DFT results

* DyTi2InGa3 (Fmm2): DFT-PBEsol longest Ti bond length in the first coordination shell 2.857 angstrom
* silica (P6322): DFT-HSE06 lattice parameter a 5.079 angstrom, unit-cell parameter c 8.555 angstrom, crystal density 2.088 g/cc, mean nearest-neighbour distance 1.605 angstrom; vs lab value: a = 5.01 Å (β-tridymite (intermediate)); SiO2 (hexagonal quartz-like): density = 2.65 g/cm³